First-principles data

With r2SCAN+rVV10, we obtain for a surface Zr atom (bonded to 7 O and H; 1.2 Å below the adsorbate-free surface's top heavy atom) beside intact adsorbed SiH2(NEt2)2 on hydroxylated monoclinic ZrO₂ (1̄11) facet with 4.5 μ-OH groups per nm² (adsorbed at a surface density of 0.75 × 10¹⁴ per cm²) (remark: a bond of the surface opens) a shortest bond length Zr-O of 2.10 Å, a longest bond length Zr-O of 2.38 Å and a bond length Zr-H of 2.15 Å.